With r²SCAN, we obtain for crystalline InGaZnO4 (R3m) at a substitutional Mn doping level of 1.4×10²¹/cm³ (Zn-site fraction 11.1%) (crystal with Ga and Zn in separate layers, periodic array of neutral dopants, at the undoped r2SCAN lattice, no spin-orbit coupling) (remark: not checked against measurements; the valence band edge is ill-defined) a computed mean energy of the third-lowest majority-spin impurity band in the gap (above the valence band edge) of 1.65 eV, a computed bottom of the third-lowest majority-spin impurity band in the gap (above the valence band edge) of 1.60 eV, a computed top of the third-lowest majority-spin impurity band in the gap (above the valence band edge) of 1.67 eV, a filling of the third-lowest majority-spin impurity band in the gap of 98 %, a share on Mn of the third-lowest majority-spin impurity band in the gap of 70 % and a share on Mn's neighbors of the third-lowest majority-spin impurity band in the gap of 17 %.